orthorhombic Sc4PdGe3 (Pmm2)
functional: r2SCAN meta-GGA
Sc 3d orbital occupancy per atom: 1.8
band center ε_3d − EF of occupied Sc states: -1.83 eV
Pd 4d orbital occupancy per atom: 9.2
band center ε_4d − EF of occupied Pd states: -3.66 eV
Ge 4s orbital occupancy per atom: 1.4
band center ε_4s − EF of occupied Ge states: -8.83 eV

AgBiFe2O6(O2) (P1)
functional: r2SCAN+U
Ag 4d orbital occupancy per atom: 9.2
centroid of the occupied Ag 4d PDOS (E_VBM = 0): -4.11 eV
Bi 6s orbital occupancy per atom: 1.7
centroid of the occupied Bi 6s PDOS (E_VBM = 0): -8.41 eV
Bi 6p orbital occupancy per atom: 1.2
centroid of the occupied Bi 6p PDOS (E_VBM = 0): -4.12 eV

monoclinic SrSc2Si3O10 (P21/m)
functional: r2SCAN meta-GGA
Sc 3d orbital occupancy per atom: 1.1
centroid of the occupied Sc 3d PDOS (E_VBM = 0): -2.76 eV
Si 3p orbital occupancy per atom: 0.9
centroid of the occupied Si 3p PDOS (E_VBM = 0): -4.12 eV
O 2p orbital occupancy per atom: 5.1
centroid of the occupied O 2p PDOS (E_VBM = 0): -2.42 eV

K3Pb2NpTe6 (C2/m)
functional: r2SCAN+rVV10
Np 5f orbital occupancy per atom: 4.0
band center ε_5f − EF of occupied Np states: -0.86 eV
Te 5s orbital occupancy per atom: 1.8
band center ε_5s − EF of occupied Te states: -10.03 eV
Te 5p orbital occupancy per atom: 4.6
band center ε_5p − EF of occupied Te states: -1.40 eV

hexagonal Ta4GeC2P (P-6m2)
functional: r2SCAN meta-GGA
Ta 5d orbital occupancy per atom: 3.9
band center ε_5d − EF of occupied Ta states: -4.08 eV
Ge 4s orbital occupancy per atom: 1.3
band center ε_4s − EF of occupied Ge states: -9.33 eV
Ge 4p orbital occupancy per atom: 2.9
band center ε_4p − EF of occupied Ge states: -3.45 eV

LaNi4Cu (P-6m2)
functional: r2SCAN meta-GGA
Cu 3d orbital occupancy per atom: 9.7
band center ε_3d − EF of occupied Cu states: -3.33 eV

C15H13NO5 (P1)
functional: r2SCAN+rVV10
C 2p orbital occupancy per atom: 2.7
centroid of the occupied C 2p PDOS (E_VBM = 0): -4.53 eV
H 1s orbital occupancy per atom: 0.7
centroid of the occupied H 1s PDOS (E_VBM = 0): -5.21 eV
O 2p orbital occupancy per atom: 4.5
centroid of the occupied O 2p PDOS (E_VBM = 0): -3.74 eV

tetragonal Fe2CrAl (P4mm)
functional: r2SCAN meta-GGA
Fe 3d orbital occupancy per atom: 6.8
band center ε_3d − EF of occupied Fe states: -2.88 eV
Cr 3d orbital occupancy per atom: 5.2
band center ε_3d − EF of occupied Cr states: -2.28 eV
Al 3p orbital occupancy per atom: 2.6
band center ε_3p − EF of occupied Al states: -3.81 eV

Zr2TaMn (P4mm)
functional: r2SCAN meta-GGA
Zr 4d orbital occupancy per atom: 3.2
band center ε_4d − EF of occupied Zr states: -1.55 eV
Ta 5d orbital occupancy per atom: 4.0
band center ε_5d − EF of occupied Ta states: -2.18 eV
Mn 3d orbital occupancy per atom: 6.0
band center ε_3d − EF of occupied Mn states: -1.60 eV

monoclinic Sc3IrSi3 (C2/m)
functional: r2SCAN meta-GGA
Sc 3d orbital occupancy per atom: 1.9
band center ε_3d − EF of occupied Sc states: -1.99 eV
Ir 5d orbital occupancy per atom: 8.1
band center ε_5d − EF of occupied Ir states: -3.67 eV
Si 3p orbital occupancy per atom: 3.1
band center ε_3p − EF of occupied Si states: -3.48 eV

monoclinic HfZrO (P21/c)
functional: r2SCAN meta-GGA
Hf 5d orbital occupancy per atom: 2.8
band center ε_5d − EF of occupied Hf states: -2.19 eV
Zr 4d orbital occupancy per atom: 2.9
band center ε_4d − EF of occupied Zr states: -2.02 eV
O 2p orbital occupancy per atom: 4.8
band center ε_2p − EF of occupied O states: -7.18 eV

CaNiSi (P21/c)
functional: r2SCAN meta-GGA
Ni 3d orbital occupancy per atom: 9.0
band center ε_3d − EF of occupied Ni states: -2.21 eV
Si 3p orbital occupancy per atom: 3.5
band center ε_3p − EF of occupied Si states: -2.84 eV

cubic MgCoRhGe (F-43m)
functional: r2SCAN meta-GGA
Ge 4p orbital occupancy per atom: 3.3
band center ε_4p − EF of occupied Ge states: -4.39 eV

orthorhombic Gd2Ti3Ge4 (Pnma)
functional: r2SCAN meta-GGA
Gd 5d orbital occupancy per atom: 2.3
band center ε_5d − EF of occupied Gd states: -2.48 eV
Gd 4f orbital occupancy per atom: 7.0
band center ε_4f − EF of occupied Gd states: -4.98 eV
Ti 3d orbital occupancy per atom: 2.9
band center ε_3d − EF of occupied Ti states: -1.55 eV

triclinic TiV(PO4)2 (P1)
functional: r2SCAN+U
Ti 3d orbital occupancy per atom: 2.0
centroid of the occupied Ti 3d PDOS (E_VBM = 0): -5.61 eV
V 3d orbital occupancy per atom: 3.3
centroid of the occupied V 3d PDOS (E_VBM = 0): -1.69 eV
P 3p orbital occupancy per atom: 1.0
centroid of the occupied P 3p PDOS (E_VBM = 0): -7.77 eV

cubic Na6ZnBr8 (Fm-3m)
functional: r2SCAN+rVV10
Zn 3d orbital occupancy per atom: 10
centroid of the occupied Zn 3d PDOS (E_VBM = 0): -5.08 eV
Br 4p orbital occupancy per atom: 5.7
centroid of the occupied Br 4p PDOS (E_VBM = 0): -1.01 eV

monoclinic Co4IrS8 (C2/m)
functional: r2SCAN meta-GGA
Co 3d orbital occupancy per atom: 7.7
band center ε_3d − EF of occupied Co states: -2.00 eV
Ir 5d orbital occupancy per atom: 7.4
band center ε_5d − EF of occupied Ir states: -3.88 eV
S 3p orbital occupancy per atom: 4.4
band center ε_3p − EF of occupied S states: -4.07 eV

tetragonal La3Y4Ag (P4/mmm)
functional: r2SCAN meta-GGA
La 5d orbital occupancy per atom: 2.5
band center ε_5d − EF of occupied La states: -0.97 eV
La 4f orbital occupancy per atom: 0.1
band center ε_4f − EF of occupied La states: -0.59 eV
Y 4d orbital occupancy per atom: 1.9
band center ε_4d − EF of occupied Y states: -1.02 eV

triclinic C6H18Mn2O16 (P-1)
functional: r2SCAN+U+rVV10
O 2p orbital occupancy per atom: 4.9
centroid of the occupied O 2p PDOS (E_VBM = 0): -4.64 eV

Sr2NiPd4Ga3 (P-4m2)
functional: r2SCAN meta-GGA
Ga 4p orbital occupancy per atom: 2.3
band center ε_4p − EF of occupied Ga states: -2.80 eV

hexagonal RhPtZn3Sn2 (P63/mmc)
functional: r2SCAN meta-GGA
Rh 4d orbital occupancy per atom: 8.8
band center ε_4d − EF of occupied Rh states: -2.55 eV
Pt 5d orbital occupancy per atom: 9.1
band center ε_5d − EF of occupied Pt states: -3.82 eV
Zn 3d orbital occupancy per atom: 10
band center ε_3d − EF of occupied Zn states: -7.51 eV

tetragonal Fe4Ni3 (I4/mmm)
functional: r2SCAN meta-GGA
Fe 3d orbital occupancy per atom: 6.7
band center ε_3d − EF of occupied Fe states: -3.17 eV
Ni 3d orbital occupancy per atom: 8.8
band center ε_3d − EF of occupied Ni states: -2.47 eV

cubic Cs2CuAmCl6 (Fm-3m)
functional: r2SCAN+rVV10
Cs 5p orbital occupancy per atom: 6.0
band center ε_5p − EF of occupied Cs states: -8.31 eV
Cu 3d orbital occupancy per atom: 9.7
band center ε_3d − EF of occupied Cu states: -1.28 eV
Am 6d orbital occupancy per atom: 1.8
Am 5f orbital occupancy per atom: 6.5

tetragonal BaCuSb2 (P4/nmm)
functional: r2SCAN+rVV10
Ba 5p orbital occupancy per atom: 6.0
band center ε_5p − EF of occupied Ba states: -13.34 eV
Cu 3d orbital occupancy per atom: 9.8
band center ε_3d − EF of occupied Cu states: -3.10 eV
Sb 5s orbital occupancy per atom: 1.8
band center ε_5s − EF of occupied Sb states: -9.02 eV